Within r²SCAN, a (001)-oriented orthorhombic Mn$_2$NiPd$_5$ surface [Cmmm] is found to have a γ$_{surf}$ of 1.7 J m⁻². Within r²SCAN, a (311)-oriented thiospinel CuNi$_2$S$_4$ surface is found to have a γ$_{surf}$ of 0.7 J m⁻².